First-principles data

HSE06 predicts that Bi2ScIrO8 (space group Cmmm) has a largest absolute integrated magnetization in any Ir atomic sphere of 0.54 μ_B and a largest absolute integrated magnetization in any O atomic sphere of 0.11 μ_B.
r²SCAN+U gives CaZnVF6 (space group P-31c) a bulk modulus B of 82 GPa.